First-principles data

At the r2SCAN level, an H atom (of a hydroxyl; nearest O at 1.014 and 1.55 Å; its O has Ga at 1.85 Å (which has 4 O), Zn at 1.93 Å (4 O)) at interstitial H (charge -1; as a hydroxyl; nearest metals Ga at 2.3 Å, Zn at 2.5 Å, Ga at 2.7 Å, Ga at 2.8 Å and Zn at 3.0 Å) in low-density a-InGaZnO$_4$ (ρ = 4.75 g/cm³) (remark: such values missed their lab check, which had only other elements; a learned potential made the glass; it may ionize in a larger cell; metals trap two of the electrons, and in HSE06 such forms are almost never as stable as charge +1; includes a lasting rearrangement of the glass) shows a ²H QCC (C_Q) of 0.161 MHz and an asymmetry η$_Q$ of the quadrupole coupling tensor of 0.19.

According to r2SCAN + T-matrix and Boltzmann transport, zinc incorporated on the carbon sublattice (Zn$_\text{C}$) in 3C-SiC (charge +4, Zn relaxed off the site, like an interstitial beside a vacancy, no free-carrier scattering) (remark: this method missed its lab check on dopants that give free carriers; the defect's scattering is probably a little low; may not be converged in the phonon mesh) has a n$_{defect}$ for a 10% reduction in κ$_L$ at 300 K of 1.7e+18 cm⁻³ and a n$_{defect}$ for a 50% reduction in κ$_L$ at 300 K of 3.5e+19 cm⁻³.

According to ωB97M-V//ωB97X-D3(BJ), gaseous Nb(NMe2)3⁺ (cation of: tris(dimethylamido)niobium) has a multiplicity of the electronic ground state of 2.

At the ωB97M-V//ωB97X-D3(BJ) level, gaseous OsH2 (name: osmium dihydride) (remark: not checked against measurements) shows a vertical ionization energy of 8.38 eV, an AIE of 8.33 eV, a vertical electron affinity of 0.70 eV, an adiabatic electron affinity (AEA) of 1.44 eV and a vertical electron detachment energy of the anion of 2.11 eV.

At the RPBE//PBE0-D3(BJ) level, the gas-phase reaction MoOBr → MoBr + O (remark: not checked against measurements) shows a Δ$_r$H(298 K) of 627.8 kJ/mol.

At the r2SCAN on r2SCAN+rVV10 geometries level, reacted GaCl3 (split into ClGa (on Ru) and 2 × Cl (on Al and Ru)) on clean RuAl(110) surface (coverage 1.00 per nm²) (remark: other products may be lower) shows an adsorbate-modified work function of 5.33 eV.

According to LAK on r2SCAN geometries, an O atom (bonded to 2 Ga and 2 Zn; 3.95 Å from the defect) at an O vacancy holding two H (charge 0; as two H on metals; the missing O was bonded to 1 In, 1 Ga and 2 Zn; nearest metals Zn at 1.7 Å, Ga at 1.9 Å, Zn at 2.3 Å, In at 2.4 Å and Zn at 3.5 Å) in amorphous mixed oxide of indium, gallium and zinc in the atomic proportions 1:3:2 (remark: such values missed their lab check; a learned potential made the glass) has a ¹⁷O quadrupole coupling C_Q (eQV_zz/h) of 1.25 MHz.

At the r2SCAN level, a Ga atom (bonded to 4 O; 3.04 Å from the defect) at interstitial H (charge -1; as H on metal; nearest metals Ga at 1.8 Å, In at 2.0 Å, In at 2.7 Å, In at 3.0 Å and Ga at 3.0 Å) in amorphous mixed oxide of indium, gallium and zinc in the atomic proportions 2:2:1 (remark: not checked against measurements; a learned potential made the glass; usually not the lowest form at this charge; without the cell's charged background, about 0.2 eV higher per unit of positive charge; with the core hole its sign may differ) shows a Ga 1s XPS binding energy shift (initial-state approximation) referenced to the mean of all Ga sites in the defect-free film of 0.11 eV and a Ga 1s BE shift (initial state only, same atom, defective minus pristine) of 0.01 eV.

At the LDA + Landauer transport level, the twin boundary in TaN (WC-type, twin plane (30$\bar{3}$2)) (remark: the same calculation in r2SCAN missed its lab check on pure metals' clean boundaries; a lower structure may exist; sensitive to the cell, as the crystal has few channels; its magnetic state is unsure) shows an AR of 87.7 fΩ m², a mean electron reflectance of 79.4 % and a G/A (Landauer) of 0.009052 ×10¹⁵ S/m².

At the r2SCAN+rVV10 level, TaCl$_5$ on the fully Si–H terminated Si(110) surface (coverage 0.80 per nm², intact) shows a deformation energy of the surface of 0.04 eV, an adsorbate contribution to the deformation energy of 0.16 eV, an adsorbate-surface interaction energy relative to the deformed fragments of -0.66 eV, a nonlocal dispersion component of E$_{ads}$ of -0.38 eV, a zero-point energy change upon adsorption (ΔZPE) of 0.01 eV and a harmonic wavenumber of the highest-frequency adsorbate mode of 418 cm^-1.

At the PBE0-D3(BJ) level, the gas-phase reaction SnEt → Sn + Et shows a d$_{reactant}$(Sn-C), leaving ligand of 2.199 Å, a summed Wiberg-Mayer bond order to the departing ligand of 0.94, a relaxed force constant of the dissociating bond of 170 N/m, a net charge on the dissociating ligand in the undissociated reactant from Bader analysis of -0.43 e and a non-ZPE-corrected dissociation energy to fragments in their unrelaxed geometries of 240 kJ/mol.

According to r2SCAN+rVV10, Ta grown pseudomorphically on Pt(100) (2 monolayers) (remark: the program warned about an electronic state) has a work function (WF) of 5.09 eV, a d$_{min}$(first layer–Pt_sub) of 2.80 Å, a first-layer Bader charge per atom of 0.76 e, a top-layer spin magnetic moment per atom (Hirshfeld, absolute value) of 0.00 μB and a first moment of the top layer's d-projected DOS relative to E$_F$ of 1.14 eV.

At the RPBE-D3//r2SCAN+rVV10 level, atomic F adsorbed on fluorinated monoclinic ZrO2(-111), with 18.0 F per nm² (coverage 0.75 per nm²) (remark: not checked against measurements; the surface is metastable, as it has a lower form; a bond of the surface opens) shows an E$_{slab}$+ads − E$_{slab}$ − E$_{ads}$,free of -2.50 eV and an adsorption energy referenced to half a gas-phase F$_2$ molecule of -1.52 eV.

At the rev-vdW-DF2//r2SCAN+rVV10 level, the reaction O-H* + SiH(NMe2)3 → O-SiH(NMe2)2* + HNMe2 (first ligand exchange) on (0001)-oriented α-Al$_2$O$_3$ with a hydroxylated surface, 15.3 bridge-bonded OH per nm² (1.37 nm² cell) (remark: r2SCAN+rVV10 missed its lab check on barriers; a more strongly bound state lies off this path) shows a surface reaction barrier from the adsorbed reactant, E$_{act}$ of 1.33 eV and an overall reaction barrier, maximum energy rise from any state to a subsequent state, including product desorption of 1.33 eV.

At the r2SCAN-D4//ωB97X-D3(BJ) level, electron-impact cracking of ZrClBr$_2$ gas to ZrClBr⁺ + Br + 2e⁻ (remark: not checked against measurements) shows a 0 K thermochemical threshold energy of 11.78 eV.

At the r2SCAN level, an O atom (bonded to 4 In at 2.06 to 2.26 Å) in amorphous ternary oxide containing indium and gallium in a mole ratio of 3 to 1 (defect-free, quenched sample 2) (remark: such values missed their lab check; a learned potential made the glass) shows a ¹⁷O quadrupole coupling C_Q (eQV_zz/h) of -2.71 MHz and an asymmetry η$_Q$ of the quadrupole coupling tensor of 0.57.